Simulation summary

Y$_{3}$SeS$_{2}$ [#164]; DFT-PBEsol; electrical resistivity at 300 K: 28.1 uOhm cm
TiPt$_{2}$Se$_{6}$ [#164], at 2 GPa; HISS; density of states within about 0.2 eV of the Fermi energy: 0.102 states/eV per atom
Sc$_{4}$Ga$_{2}$N [#139], in the Y$_{4}$Ga$_{2}$N lattice; DFT-PBEsol (remark: doubtful); e-ph resistivity at room temperature (I ∥ ab): 574.4 uOhm cm; c-axis resistivity due to electron-phonon scattering at room temperature: 722.0 uOhm cm; electron-phonon mass enhancement parameter λ: 1.968; conduction-electron mean free path at room temperature: 0.844 nm
Cs$_{3}$AgMoWO$_{8}$ [#156]; DFT-PBEsol (remark: doubtful: the cell is unstable against strain in DFT); elastic stiffness coefficient c$_{11}$: 34.54 GPa; elastic stiffness coefficient c$_{12}$: 33.91 GPa; elastic stiffness coefficient c$_{13}$: 13.51 GPa; elastic stiffness coefficient c$_{33}$: 73.44 GPa; elastic stiffness coefficient c$_{44}$: 0.08 GPa
GaAl$_{6}$P$_{4}$As$_{3}$ [#160], (11$\bar{2}$0) biaxial strain, ε = -1%; GFN1-xTB (tight binding); mean atomic volume: 21.3 Å³ per atom
hexagonal InFeO$_{3}$, at 6 GPa; DFT (r2SCAN) (remark: not the ground state); volumetric strain: -2.983 %
HfTi$_{2}$S$_{6}$ [#148]; optB88-vdW; mean atomic volume: 20.5 Å³ per atom
Cd3PCl3 [Pm]; DFT (LDA) (remark: doubtful); ε$_{∞}$ (isotropic average): 4.813; isotropically averaged refractive index n(λ → ∞): 2.194
Nb$_{3}$CON [#44]; DFT (r2SCAN); density of states within about 0.4 eV of the Fermi energy: 0.168 states/eV per atom; maximum zone-centre vibrational frequency of the computational cell: 716.9 cm-1; excess enthalpy over a mechanical mixture of Amm2 Nb$_{3}$CN$_{2}$ and Amm2 Nb$_{3}$CO$_{2}$: -49.96 meV per atom
HfAu3S4 [P-43m]; HISS; mean atomic volume: 27.2 Å³ per atom
Ta$_{2}$VN$_{3}$ [#194]; PET-MAD-S 1.6 (machine-learned potential); G$_{VRH}$: 220.4 GPa; VRH-averaged elastic modulus E: 531.2 GPa; elastic stiffness coefficient c$_{11}$: 523.1 GPa; elastic stiffness coefficient c$_{12}$: 146.8 GPa; elastic stiffness coefficient c$_{13}$: 192.8 GPa; elastic stiffness coefficient c$_{33}$: 609.3 GPa
Zn$_{2}$Ge [#225]; DFT-PBEsol; lowest zone-centre optic mode frequency (negative when imaginary): 128.9 cm-1
LiZnSbO4 [I-4]; SevenNet-l3i5+D3(BJ) (machine-learned potential) (remark: without LO-TO splitting); highest-frequency Γ mode without LO–TO splitting: 703 cm-1
Hf$_{2}$Zr$_{3}$NbN$_{6}$ [#189]; DFT-PBEsol (remark: without LO-TO splitting); highest-frequency Γ mode without LO–TO splitting: 655 cm-1
NaZnCdGaO$_{4}$ [#82]; r2SCAN+rVV10 (remark: doubtful: it relaxed to a cell whose proportions differ from the given one's by over 8%); m$_{e}$*: 0.24 m_e
ZnMoN2 [P63/mmc], +1.5% biaxial strain in the (10-10) plane; hybrid DFT (HSE06); lattice constant c: 10.85 angstrom; volumetric mass density: 7.968 g/cm^3; avg. NN distance r$_{NN}$: 2.113 angstrom; shortest bond length from Zn to its first coordination sphere: 2.173 angstrom; longest Zn bond length in the first coordination shell: 2.217 angstrom; ε$_{⊥}$ (normal to the (10$\bar{1}$0) plane): -0.869 %
InGa$_{2}$B$_{2}$Bi$_{5}$ [#160]; hybrid DFT (HSE06); E$_{form}$: 0.46 eV/atom
AcAg$_{2}$BS$_{4}$ [#23], -1.2% uniaxial deformation along [100]; DFT-PBEsol (remark: without LO-TO splitting); highest-frequency Γ mode without LO–TO splitting: 642 cm-1
In$_{4}$GaP$_{3}$Sb$_{2}$ [#160], (11$\bar{2}$0) biaxial strain, ε = +1.6%; DFT (r2SCAN); ε$_{⊥}$ (normal to the (11$\bar{2}$0) plane): -1.115 %
CoGa$_{2}$ [#123], (110) biaxial strain, ε = -2%; DFT-PBEsol; electrical resistivity at 300 K: 9.4 uOhm cm
Al$_{2}$TeSe$_{4}$ [#87], at 1.5 GPa; hybrid DFT (HSE06); calculated E$_{g}$: 2.21 eV
Sc$_{2}$GaN$_{3}$ [#71], in the Sc$_{2}$AlN$_{3}$ lattice; HSE06+BSE; n$_{BSE}$(589 nm): 3.118
delafossite ScCuO$_{2}$ [#166], -3.6% uniaxial deformation along [0001]; PET-MAD-S 1.6 (machine-learned potential); average lattice thermal conductivity at room temperature: 16.73 W/(m K); phonon thermal conductivity κ$_{ph}$ in the plane normal to c at room temperature: 16.47 W/(m K); κ$_{L}$ along the c axis at room temperature: 17.25 W/(m K); direction-averaged lattice contribution to the thermal conductivity at room temperature with every element isotopically pure: 16.98 W/(m K)
La$_{4}$Ag$_{3}$Zn [#123]; DFT-PBEsol; E$_{form}$: -0.24 eV/atom
InGa$_{4}$As$_{5}$ [#119]; r2SCAN+D4 (remark: doubtful); static relative permittivity: 14.0
BiPS$_{2}$I$_{2}$ [#6], in the BiPSe$_{2}$I$_{2}$ lattice; PET-OMat-S+D3(BJ) (machine-learned potential) (remark: without LO-TO splitting); highest-frequency Γ mode without LO–TO splitting: 414 cm-1
BaCuAs [#187]; DFT-PBEsol; E$_{form}$: -0.77 eV/atom
SrZnSi [#109]; PET-MAD-S 1.6 (machine-learned potential); E$_{form}$: -0.47 eV/atom
tetragonal BaTiN₂ [#122]; DFT (r2SCAN); static relative permittivity: 21.8
PtRh$_{2}$Zn [#65]; r2SCAN+SOC; E$_{form}$: -0.22 eV/atom
Ga$_{2}$Al$_{2}$P$_{3}$Sb [#156]; DFT (r2SCAN); mean atomic volume: 22.4 Å³ per atom
Cd$_{5}$S$_{3}$Te$_{2}$ [#119], -2.25% uniaxial deformation along [001]; hybrid DFT (HSE06); calculated E$_{g}$: 1.40 eV; vs experiment: CdS0.6Te0.4 (alloy): optical gap 1.54 eV (film, direct allowed transition, Tauc plot)